Within DFT-r2SCAN, BiSbO3 (space group Pna21) is found to have a theoretical Eg^dir of 2.87 eV.
Within DFT-HSE06, Na2O2 (space group P-6m2) is found to have a theoretical energy band gap of 3.81 eV.
Within DFT-r2SCAN, HfLi₂O₆W (space group R3, #146) is found to have a formation energy of -2.79 eV per atom.
BiNaO₈Te₂ (space group C2, #5) was studied in DFT-PBEsol, where its magnetization M equals 0.00 μB/atom.
Ag₅O₂ (space group R3̄m, #166) was studied in DFT-r2SCAN, where its calculated density equals 7.03 g/cc, its energy above the lowest-energy combination of other phases equals 167 meV per atom, its atomization energy per atom equals 2.83 eV per atom and its total density of states (TDOS) at EF equals 0.37 per eV per atom.
Within DFT-r2SCAN, BBeLiO₃ (space group P6₃/m, #176) is found to have a calculated density of 2.45 g/cc and an atomization energy per atom of 5.98 eV per atom.
GaGeLaRu₂ (space group I4mm, #107) was studied in DFT-PBEsol, where its formation energy equals -0.55 eV per atom.
Within DFT-r2SCAN, NbO₆TiY (space group P2₁2₁2₁, #19) is found to have a magnetization M of 0.00 μB/atom.